{"formula": "hydroxylated monoclinic HfO2(-111), with 2.3 terminal OH and 2.3 bridging OH per nm²", "case": "surface O atom (bonded to 2 H and Hf; donating an H bond to O; 0.1 Å above the adsorbate-free surface's top heavy atom) beside intact adsorbed HfBr4, coverage 0.76 per nm²", "xc": "HSE06 ΔSCF on r2SCAN+rVV10 geometries", "remark": "its lab check passed, but had no case like this; at best metastable, as a reacted form is lower; a bond of the surface opens", "core-level O 1s binding energy (from the vacuum level of the adsorbate-free surface, calibrated to one measured line) [eV]": 538.86, "core-level O 1s binding-energy shift (relative to the substrate's own line) [eV]": 3.66}
{"formula": "amorphous In-Ga-Zn oxide (In:Ga:Zn = 2:1:2)", "case": "O atom (bonded to 2 In and 1 Zn; 3.93 Å from the defect) at an O vacancy (charge 0; the missing O was bonded to 2 In and 2 Zn; nearest metals In at 2.0 Å, In at 2.2 Å, Zn at 2.6 Å, Zn at 3.1 Å and In at 3.7 Å)", "xc": "HSE06 on r2SCAN geometries", "remark": "such values missed their lab check; a learned potential made the glass; it may ionize in a larger cell; the sign means little, as η is near 1", "quadrupole coupling C_Q of ¹⁷O [MHz]": -3.44}
{"formula": "loss of chlorine from Al(N(CH3)2)2Cl* to form Al(N(CH3)2)2* and Cl* on aluminum-terminated Al3Ta(110)", "xc": "optB88-vdW//rev-vdW-DF2", "remark": "the same calculation in rev-vdW-DF2 missed its lab check; the top lies below the separated reactants or products", "activation barrier from the adsorbed reactant [eV]": 0.63, "energy of the transition state relative to the gas-phase reactant [eV]": -2.50}
{"formula": "a free-standing (111) film of 5 cation layers cut from non-polar orthorhombic (Pbcn) Hf0.5Zr0.5O2", "case": "indexed on a 4.9 × 5.7 × 5.2 Å cell, Hf and Zr in alternate planes, at +3% biaxial strain, bare", "xc": "r2SCAN+rVV10", "remark": "not checked against measurements; it may have no barrier to the lower form; only metastable", "mean bond length of O bound to 2 cations (at the polarization's positive face) [Å]": 1.98, "mean Bader charge of O bound to 2 cations (at the polarization's positive face) [e]": -1.26, "mean bond length of O bound to 3 cations (at the polarization's positive face) [Å]": 2.16, "mean Bader charge of O bound to 3 cations (at the polarization's positive face) [e]": -1.36}
{"formula": "a shorted capacitor of polar (Pca21) Hf0.5Zr0.5O2 (001) between Ti-ended TiN(111) electrodes", "case": "8 cation planes thick, ordered alloy, rock-salt TiN strained to fit the film, abrupt single-domain model, polarization counted from cubic fluorite, polarized from bottom to top, with one O moved from the film's outermost layer into the electrode at the bottom interface, one per 79 Å², neutral cell, planes counted from the interface that the polarization points away from", "xc": "r2SCAN+rVV10", "remark": "not checked against measurements; an electrode reconstructed; the vacancy moved or changed its form; the defect is spread over several sites; the film became distorted at an interface", "mean cation Bader charge in cation plane 7 [e]": 2.54, "mean cation Bader charge in cation plane 8 [e]": 1.96}
{"formula": "the reaction SiCl4* → SiCl3* + Cl* on Co/Si-terminated CoSi2(110)", "xc": "harmonic transition-state theory on rev-vdW-DF2", "remark": "this method missed its lab check on barriers; the saddle is mainly another motion than the bond's breaking", "log10 of the forward rate constant in s⁻¹ (200 °C)": 7.2, "log10 of the forward rate constant in s⁻¹ (300 °C)": 8.1, "log10 of the forward rate constant in s⁻¹ (400 °C)": 8.7, "log10 of the backward rate constant in s⁻¹ (300 °C, per site at unit coverages)": -0.5, "log10 of the reaction probability per collision from the gas (300 °C)": -4.3}
{"formula": "CH3CHCH2(a) → CH3CHCH(a) + H(a) on the Si-terminated (110) face of Mo3Si", "xc": "RPBE//rev-vdW-DF2", "activation barrier from the adsorbed reactant [eV]": 0.72, "energy of the transition state relative to the gas-phase reactant [eV]": 0.80}
{"formula": "H-covered 4H-SiC(000-1)", "case": "neutral Ge atom on Si's site, 0.98 nm² cell", "xc": "r2SCAN+rVV10", "mean length of the Ge atom's bonds to the host (in the second atomic layer) [Å]": 1.95, "mean length of the Ge atom's bonds to the host (in the fourth atomic layer) [Å]": 1.95, "mean length of the Ge atom's bonds to the host (in the sixth atomic layer) [Å]": 1.95}
{"formula": "thermal ALD of Ni2Si on Ni-terminated δ-Ni2Si(100) (axes b < a < c) from Ni(CH2CHCH2)2, then SiH4, then H2", "case": "doses: 10 Pa for 2 s then 100 Pa for 10 s then 100 Pa for 10 s, with 5 s purges", "xc": "a mean-field microkinetic model on optB88-vdW//rev-vdW-DF2 (worse than guessing on published processes)", "remark": "this model missed its lab check; growth from the precursor alone may be false; the precursor already loosens a ligand as it lands; the model has no sink for the precursor's carbon, so any that stays limits growth; saturation is unsure, as dense layers rebuild the surface; self-limited growth, off the film's composition; the amount may depend on the film's assumed reach; growth that counts as self-limited may still rise with the dose", "net Ni growth per cycle (200 °C) [atoms/nm²]": 17, "net Si growth per cycle (200 °C) [atoms/nm²]": 34}
{"formula": "a 5-atom Rh cluster on monolayer MoS2", "case": "unreacted with the surface", "xc": "rev-vdW-DF2", "remark": "the same calculation in r2SCAN+rVV10 missed its lab check", "energy of the heaped or upright form less the flat-lying form [eV]": -0.17}
{"formula": "dissociative (e,2e) reaction of gas-phase Ge(GeH3)Cl3 leading to neutral Ge(GeH3)Cl2 and the Cl⁺ ion", "xc": "PBE0-D3(BJ)//ωB97X-D3(BJ)", "remark": "not checked against measurements", "thermochemical threshold energy at 0 K [eV]": 16.77}
{"formula": "COOH* → CO2* + H* on Mo(110) precovered with 10.7 O/nm²", "case": "1.12 nm² cell", "xc": "r2SCAN+rVV10//rev-vdW-DF2", "remark": "not checked against measurements; the layer rearranges into a lower form than its reference; the layer has a lower arrangement that the search missed", "reaction energy (each species adsorbed separately) [eV]": 0.48}
{"formula": "the aqueous cleavage of the Si-Ge bond of SiH(OH)2-GeH3 (a cluster model of SiGe) by OH⁻", "case": "3 further explicit waters, etchant at 1 mol/L, associative path", "xc": "ωB97M-V/SMD//B3LYP-D4", "remark": "this method missed its lab check; ωB97M-V's barriers for Ge and SiGe are far above those from measured etch rates", "gas-phase electronic part of the Gibbs energy barrier at 25 °C [kJ/mol]": 41.8, "continuum solvation part of the Gibbs energy barrier at 25 °C [kJ/mol]": 7.1, "zero-point part of the Gibbs energy barrier at 25 °C [kJ/mol]": -3.9, "thermal enthalpy part of the Gibbs energy barrier at 25 °C [kJ/mol]": -1.5, "entropic (-TΔS) part of the Gibbs energy barrier at 25 °C [kJ/mol]": 1.7}
{"formula": "sublimation 1/2 Ti2(C6H18N4Si)2(NMe2)4(s) → TiC10H30N6Si(g) (C6H18N4Si has SMILES CN(C)[Si]([N-2])(N(C)C)N(C)C)", "case": "molecular crystal, space group P-1, 1 formula unit per primitive cell", "xc": "PBE0-D4//rev-vdW-DF2", "remark": "the same calculation in rev-vdW-DF2 missed its lab check on differences between like compounds", "static sublimation energy (no vibrations) [kJ/mol]": 294.0, "sublimation enthalpy at 298 K [kJ/mol]": 289.9}
{"formula": "w-Al0.83Sc0.17N:Ga with Ga at 16.7% of cation sites", "case": "stress-free, one quasi-random Al32Sc8Ga8N48 cell, single domain", "xc": "DFT (PBEsol)", "remark": "not checked against measurements", "elastic constant C11 [GPa]": 323, "elastic constant C12 [GPa]": 141, "elastic constant C13 [GPa]": 120, "elastic constant C33 [GPa]": 275, "elastic constant C44 [GPa]": 95}
{"formula": "Mo-substitutional Co in freestanding ML 2H-MoTe2", "xc": "rev-vdW-DF2", "remark": "such values missed their lab check", "transition level above valence band (0/-1) [eV]": 0.80, "transition level below conduction band (0/-1) [eV]": 0.31, "transition level relative to the vacuum level (0/-1) [eV]": -4.28, "transition level above valence band (-1/-2) [eV]": 1.62, "transition level below conduction band (-1/-2) [eV]": -0.51, "transition level relative to the vacuum level (-1/-2) [eV]": -3.46}
{"formula": "reaction Ru(dmbd)(CO)2* → Ru(dmbd)(CO)* + CO* on Ru(10-15)", "case": "dmbd: 2,3-dimethylbutadiene", "xc": "optB88-vdW//rev-vdW-DF2", "remark": "this method puts whole depositions too far uphill; a bond is so stretched that an adsorbate may be little more than its pieces", "reaction energy (each species adsorbed separately) [eV]": -0.01}
{"formula": "O vacancy with added NH near the interface of amorphous HfO2 on amorphous InGa3Zn2O8", "case": "0.2 Å into the amorphous HfO2 from interface 1", "xc": "DFT (r2SCAN)", "remark": "one site in one model; the passivant doesn't stay bonded at the defect; this method missed its lab check", "O-H bond length (charge state +4) [Å]": 0.965, "harmonic O-H stretch wavenumber (charge state +4) [cm-1]": 3753, "anharmonic O-H stretch wavenumber (charge state +4) [cm-1]": 3578, "harmonic O-D stretch wavenumber (charge state +4) [cm-1]": 2732, "anharmonic O-D stretch wavenumber (charge state +4) [cm-1]": 2639}
{"formula": "pre-reactive complex for the protonolysis reaction RuOF4 + N2H4 → RuO(NH2NH)F3 + HF in the gas phase", "case": "singlet", "xc": "r2SCAN-D4//ωB97X-D3(BJ)", "remark": "not checked against measurements; spin-contaminated", "enthalpy at 298 K relative to the separated reactants [kJ/mol]": -116.3}
{"formula": "a-InGaZnO (In:Ga:Zn = 4:1:1)", "case": "Ga atom (bonded to 4 O; to 5 O without the defect; 2.45 Å from the defect) at an O vacancy (charge +2; the missing O was bonded to 3 In and 1 Ga; nearest metals In at 2.2 Å, In at 2.3 Å, In at 2.4 Å, Ga at 2.4 Å and In at 3.1 Å)", "xc": "HSE06 on r2SCAN geometries", "remark": "such values missed their lab check; a learned potential made the glass", "quadrupole coupling C_Q of ⁷¹Ga [MHz]": 10.9}
{"formula": "diamond-cubic Ge", "sg": "Fd-3m, cubic", "case": "defect pair of a substitutional P atom and a substitutional P atom, in its lowest form at each charge", "xc": "hybrid DFT (HSE06)", "remark": "the pair may not be bound", "transition level above the valence band top at a hydrostatic volume change of -1.5% (+2/+1) [eV]": 0.197, "transition level above the valence band top at a hydrostatic volume change of +1.5% (+2/+1) [eV]": 0.176, "transition level above the valence band top at -2% biaxial strain in the (001) plane in the most favourable orientation (+2/+1) [eV]": 0.089, "transition level above the valence band top at -1% strain under uniaxial stress along [110] in the most favourable orientation (+2/+1) [eV]": 0.087, "transition level above the valence band top at +1% strain under uniaxial stress along [110] in the most favourable orientation (+2/+1) [eV]": 0.100}
{"formula": "bilayer heterostructure of H-WSTe atop WSe2 (stacking sequence AbA CaC, S-W-Te with S at the interface)", "case": "sites lettered from the bottom, anions in capitals, strained to a common lattice", "xc": "optB86b-vdW", "remark": "not checked against measurements", "theoretical band gap [eV]": 0.56}
{"formula": "CO⁺ formation by elimination of neutral Ni(CO)(PF3) from gas-phase Ni(CO)2(PF3)⁺", "xc": "ωB97M-V//ωB97X-D3(BJ)", "remark": "not checked against measurements; the double hybrid and the other functionals disagree", "dissociation energy at 0 K [eV]": 7.99}
{"formula": "isolated neutral O–Sr atom pair", "case": "lowest electronic state found, spin-unrestricted", "xc": "scalar-relativistic PBE0", "remark": "unlike r2SCAN's", "net number of unpaired spins (0.5 Å apart)": 0.00}